First-principles data

Formula, Symmetry, System, Functional, Remark, Result
Pd₂Si, P6̄2m, "substrate-free layer, 0.9 nm thick, parallel to the (0001) plane, film of 5 atomic layers at 300 K, two Pd/Si surface layers, each 1.75 Å from the adjacent Pd/Si layer as cleaved, current flow parallel to [11̄00]", PBEsol + non-self-consistent spin-orbit coupling on rescaled r2SCAN geometries, not checked against measurements, ballistic conductance per width (Fermi level shifted by +0.2 eV) 4.84 G₀/nm
amorphous Ga-Zn-O with Ga:Zn = 1:5, -, "H atom (of a hydroxyl; nearest O at 0.975 and 2.21 Å; its O has Zn at 2.02 Å (which has 4 O), Zn at 2.06 Å (5 O), Zn at 2.06 Å (4 O)) at interstitial H (charge +1; as a hydroxyl; nearest metals Zn at 2.4 Å, Zn at 2.4 Å, Zn at 2.5 Å, Zn at 2.6 Å and Zn at 2.8 Å)", HSE06 on r2SCAN geometries, "such values missed their lab check, which had only other elements; a learned potential made the glass; includes a lasting rearrangement of the glass", quadrupole coupling C_Q of ²H 0.273 MHz; field-gradient asymmetry η 0.02
fluorine-terminated m-HfO₂(1̄11) with a F surface density of 18.3 nm⁻², -, "reaction Hf* + 4 F* + 4 HNMe2(g) → Hf vacancy + Hf(NMe2)4(g) + 4 HF(g) at a top Hf atom (originally bonded to 6 F; already out on the surface, 6.3 Å from its lattice site), reconstructed surface, 1.31 nm² cell", rev-vdW-DF2//r2SCAN+rVV10, "r2SCAN+rVV10 missed its lab check on which materials etch; the surface has many rebuilt forms, and lower ones may exist; the surface is metastable, as it has a lower form", overall reaction energy per atom removed 6.58 eV
substitutional P (Si site) at the (101) twin boundary of NiSi in the MnP structure, -, 0.99 at/nm² of solute, DFT-r2SCAN, not checked against measurements; a lower structure may exist, segregation energy from the same sort of site in bulk NiSi (negative if bound) (most stable site) -0.20 eV
A-La₂O₃, -, "pair made of a vacant oxygen site and zirconium at the lanthanum position (Va_O–Zr_La), charge +2, spin 1/2, on the O site with 4 La at a mean 2.39 Å, about C3v symmetry, nucleus: La with 7 O at 2.35 to 2.93 Å, 3.82 Å from the atom with the most spin, mean of 6 alike", PBEsol on HSE06 geometries, -, net spin on the atom (in its Voronoi cell) 0.003 electrons
Al(CH₃)Cl₂ adsorbed on the Al/Ru-terminated RuAl(110) surface, -, -, r2SCAN+rVV10//rev-vdW-DF2, the same calculation in rev-vdW-DF2 missed its lab check on binding energies; the slab's lower magnetic state isn't used, harmonic free energy of adsorption at 10 Pa (200 °C) -1.09 eV; harmonic free energy of adsorption at 10 Pa (300 °C) -0.83 eV; harmonic free energy of adsorption at 10 Pa (400 °C) -0.57 eV
monoclinic Ga₂O₃, -, "pair made of a vacant oxygen site and carbon at the oxygen position (Va_O–C_O), O sites: CN = 4 to Ga, d_avg = 2.01 Å, and CN = 3 to Ga, d_avg = 1.87 Å, M = 1 μB (q = -1), 0 μB (q = -2), metastable at q = -1", HISS, one charge is never the lowest (negative U); the host also self-traps holes; such values missed their lab check, vertical emission energy if radiative (hole capture at charge -2) 2.56 eV; vertical photoionization energy (hole release from charge -1) 5.21 eV
diamond cubic Si, Fd3̄m, "pair made of the silicon self-interstitial and a germanium substitutional (Siᵢ–Ge_Si), total spin moment of 1 μB in the +1 charge state and 0 μB in the 0 charge state, with a metastable structure in the +1 charge state", DD-r2SCAN, "it has rearranged away from the named sites; one charge is never the lowest (negative U); one vibration describes it poorly; such barriers missed their lab check, and real ones can be far lower", Marcus capture barrier (electron capture at charge +1) 0.23 eV; Marcus capture barrier (hole capture at charge 0) 0.00 eV
an O vacancy holding one H in amorphous In-Si oxide (In:Si = 5:1), -, "11 sampled sites that can trap electrons, Fermi level at the conduction band minimum", DD-PBE0, a learned potential made the glass; not checked against measurements, share of sites whose stable charge is +1 100 %
third transition state in the aqueous oxidation of the Ge-Si bond of GeH2(SiH3)-SiH3 (a cluster model of SiGe) by HO2⁻, -, "4 further explicit waters, etchant at 1 mol/L, multistep oxidation; at this point: Ge-O forms, O-O breaks and H transfer", B3LYP-D4/C-PCM, -, Ge-Si distance (bond to the leaving group) 3.033 Å; magnitude of the imaginary frequency 88 cm-1; Ge-O distance (forming bond) 3.053 Å; angle between the forming bond and the bond to the leaving group 33 degrees
amorphous InGaZnO₄ generated with a cooling rate of 3 K/ps, -, "O atom (neighbours Zn at 1.90 Å (which has 5 O), Zn at 2.00 Å (4 O), In at 2.13 Å (5 O); 2.42 Å from the defect) at an O vacancy with one H 2.4 Å away (charge -1; as H on metal; the missing O was bonded to 2 Ga and 1 Zn; the metals nearest to the vacant site are Zn at 1.4 Å, Ga at 1.4 Å, Ga at 2.0 Å, Zn at 3.4 Å and Zn at 3.7 Å)", DFT-r2SCAN, "such values missed their lab check; a learned potential made the glass; it may ionize in a larger cell; metals trap two of the electrons, and in HSE06 such forms are almost never as stable as charge +1", quadrupole coupling C_Q of ¹⁷O -2.47 MHz; field-gradient asymmetry η 0.14
amorphous Ga-Zn oxide (Ga:Zn = 1:1), -, "O atom (bonded to 1 Ga and 2 Zn at 1.78 to 1.96 Å), defect-free, quenched sample 4", r2SCAN with semicore states, such values missed their lab check; a learned potential made the glass, quadrupole coupling C_Q of ¹⁷O 4.31 MHz
cubic Y₂O₃, Ia3̄, "pair made of nitrogen at the oxygen position and germanium at the yttrium position (N_O–Ge_Y), charge -1, spin 1/2, on the Y site with 6 O at a mean 2.28 Å, about C1 symmetry, nucleus: N with 1 Ge at 1.82 Å and 3 Y at 2.30 to 2.41 Å, part of the defect, 1.82 Å from the atom with the most spin", DFT-HSE06, this charge is never the stable one, net p spin on the atom (in its PAW sphere) 0.108 electrons
amorphous In-Zn-O with In:Zn = 5:1, -, "O atom (bonded to 4 In; 3.06 Å from the defect) at an O vacancy holding two H (charge 0; as two H on metals; the missing O was bonded to 3 In; nearest metals In at 1.8 Å, In at 2.2 Å, In at 2.3 Å, In at 3.1 Å and In at 3.3 Å)", DFT-r2SCAN, not checked against measurements; a learned potential made the glass; includes a lasting rearrangement of the glass; with the core hole its sign may differ, initial-state O 1s binding-energy shift (relative to its element's mean in the defect-free film) 0.22 eV; initial-state O 1s binding-energy shift (relative to the same atom without the defect) 0.19 eV
clean Ru(0001) surface, -, "band of the C-H stretch of CH bonded to two C (one mode per cell) at the reacting site before the step C5H5* + H* → CpH (earlier: CpH dissociates at a bond to H), cell area 1.0 nm²", DFT-PBEsol, such values missed their lab check in r2SCAN+rVV10, harmonic wavenumber 2903 cm-1
3-layer stack of α-In2Se3 (fourfold side down) in AbBcA CaAbC BcCaB stacking, -, "stacking listed bottom to top, anions in uppercase", r2SCAN+rVV10, -, lattice constant (fixed at the lone layer's) 4.028 Å
gas-phase ligand-exchange reaction Ti(CH₃CH(CH₃)O)4 + Si₂H₆ → TiH(CH₃CH(CH₃)O)3 + CH₃CH(CH₃)OSiH₂SiH₃, -, -, PBE0-D3(BJ)//ωB97X-D3(BJ), not checked against measurements, reaction enthalpy at 298 K 74.5 kJ/mol
corundum (Al₂O₃), -, "pair made of fluorine at the oxygen position and chlorine at the oxygen position (F_O–Cl_O), charge +1, spin 1/2, about C1 symmetry, nucleus: F with 2 Al at 1.77 to 1.81 Å, part of the defect, 2.51 Å from the atom with the most spin", DFT-HSE06, this charge is never the stable one, net spin on the atom (in its Voronoi cell) 0.148 electrons; net s spin on the atom (in its PAW sphere) 0.014 electrons; net p spin on the atom (in its PAW sphere) 0.041 electrons
reaction AlCl* → Al* + Cl* on Al/Rh-terminated RhAl(110) precovered with 4.9 AlCl per nm², -, surface cell area 1.01 nm², RPBE//rev-vdW-DF2, "an adsorbed state may be short-lived; the barrier may be too high, as the path starts above the reactants' lowest state", reverse activation barrier from the separately adsorbed products 0.34 eV
6-atom rhodium nucleus on the clean monoclinic WO₃(001) surface, -, "most favorable adsorption geometry found, cluster unreacted with the surface", r2SCAN+rVV10, this method missed its lab check, binding energy per atom against isolated adatoms (positive if bound) 0.49 eV; energy per atom relative to the bulk metal 1.81 eV; binding energy per atom against free atoms (positive if bound) 3.98 eV; energy to split into adsorbed clusters of 4 and 2 atoms 2.59 eV; energy to split into adsorbed clusters of 3 and 3 atoms 3.14 eV
the reaction SiH4* → SiH3* + H* on Mo(110) precovered with 1.7 acac per nm², -, "1.75 nm² cell, acac: acetylacetonate", harmonic transition-state theory on optB88-vdW//rev-vdW-DF2, "the same calculation in rev-vdW-DF2 missed its lab check on clean surfaces' barriers; the search may have missed a lower arrangement of the layer; no saddle, as the path falls straight to the products", "log10 of the reaction probability per collision from the gas (300 °C, if the layer doesn't block it) 0.0"
hafnon (HfSiO₄), -, barium at the hafnium position (Ba_Hf), DFT-HSE06, this charge state isn't settled, "distance from the Ba atom to its nearest neighbour, O (charge -2) 2.37 Å; displacement of the Ba atom from the lattice site (charge -2) 0.00 Å"
Q³ α-cristobalite SiO₂(101) surface (4.9 SiOH nm⁻²), -, "band of the Si-O stretch of O bonded to Mo and Si (one mode per cell) at the reacting site after the step O-MoOCl3* + H2O → O-MoOCl2(OH)* + HCl (earlier: MoOCl4 binds at O-H and loses Cl as HCl), cell area 1.6 nm²", rev-vdW-DF2, such values missed their lab check in r2SCAN+rVV10; the product may have lower forms, harmonic wavenumber 973 cm-1
amorphous In-Ga-O with In:Ga = 1:2, -, "O atom (bonded to 3 In and 1 Ga at 1.90 to 2.28 Å), quenched sample no. 7, free of defects", r2SCAN with semicore states, such values missed their lab check; a learned potential made the glass, quadrupole coupling C_Q of ¹⁷O 2.06 MHz
amorphous In-Ga oxide (In:Ga = 1:1), -, "O atom (bonded to 1 In and 2 Ga at 1.86 to 2.15 Å) (the lower in coupling of 2 such), defect-free, quenched sample 6", LAK on r2SCAN geometries, such values missed their lab check; a learned potential made the glass, quadrupole coupling C_Q of ¹⁷O 4.02 MHz
the reaction Rh(chd)* + O* → Rh* + cyclo[CH(O)CHCH2CH2CHCH]* on Rh(100), -, "chd: 1,3-cyclohexadiene", RPBE//rev-vdW-DF2, this method puts whole depositions too far uphill, reaction energy (each species adsorbed separately) 0.60 eV
BiSbTe₃, P2/m, "magnesium interstitial (Mgᵢ), ordered alloy, under the most favorable growth conditions for the defect, Δμ_Mg = -1.83 eV relative to the elemental phase", r2SCAN+rVV10 with HSE06 band edges + a hydrogenic model with r2SCAN's band mass, an unsure finite-size correction; a lower state may be missing; not checked against measurements, formation energy with Fermi level at valence band top (charge +1) 0.91 eV; formation energy with Fermi level at valence band top (charge 0) 1.51 eV
hydroxylated monoclinic HfO₂(1̄11) with terminal and bridging OH densities of 2.3 and 2.3 nm⁻² respectively, -, "band of the antisymmetric Mo-O stretch of O bonded to Hf and Mo (2 modes per cell) at the reacting site before the step O-H* + O-MoO2Cl* → (O)2MoO2* + HCl (earlier: MoO2Cl2 binds at O-H and loses Cl as HCl), cell area 1.3 nm²", rev-vdW-DF2, "not checked against measurements; other bonds also changed, which the equation doesn't show", "infrared intensity (per cell, field normal to the surface) 37 km/mol"
ordered Ga₀.₈₇₅Al₀.₁₂₅As, F4̄3m, "potassium at the gallium position (K_Ga), ordered alloy, site 24g, 4 × As at ⟨d⟩ = 2.46 Å, μi = μi(elemental) for every species", rev-vdW-DF2 with HSE06 band edges, not converged with the cell's size; not checked against measurements, formation energy with Fermi level in mid gap 2.90 eV; most stable charge with Fermi level in mid gap -1 e
4H-SiC, P63mc, "Re on Si's site, 4H polytype, charge +2, spin 1/2, on the quasi-cubic site of Si, about C1 symmetry, nucleus: C with 3 Si at 1.92 to 1.94 Å and 1 Re at 1.94 Å, 1.94 Å from the atom with the most spin", DFT-HSE06, -, principal ¹³C hyperfine value (smallest in size) -6.57 MHz; principal ¹³C hyperfine value (middle in size) -16.2 MHz; principal ¹³C hyperfine value (largest in size) -19.2 MHz; core-polarization part of the isotropic ¹³C hyperfine coupling -0.29 MHz
amorphous Ga-Zn-O with Ga:Zn = 1:2, -, "O atom (bonded to 1 Ga and 3 Zn; 3.76 Å from the defect) at an O vacancy holding one H (charge -1; as H on metal; the missing O was bonded to 1 Ga and 2 Zn; nearest metals Zn at 1.3 Å, Zn at 2.0 Å, Ga at 2.7 Å, Ga at 3.2 Å and Ga at 3.4 Å)", DFT-r2SCAN, "not checked against measurements; a learned potential made the glass; metals trap two of the electrons, and in HSE06 such forms are almost never as stable as charge +1; without the cell's charged background, about 0.2 eV higher per unit of positive charge; with the core hole its sign may differ", initial-state O 1s binding-energy shift (relative to its element's mean in the defect-free film) -0.03 eV; initial-state O 1s binding-energy shift (relative to the same atom without the defect) -0.03 eV
amorphous In-Zn-O with In:Zn = 2:1, -, "In atom (bonded to 6 O; 3.81 Å from the defect) at an O vacancy holding two H (charge 0; as two H on metals; the missing O was bonded to 4 In; nearest metals In at 1.9 Å, In at 2.1 Å, In at 2.4 Å, In at 2.6 Å and In at 3.4 Å)", HSE06 on r2SCAN geometries, "such values missed their lab check, which had only other elements; a learned potential made the glass", quadrupole coupling C_Q of ¹¹⁵In 235 MHz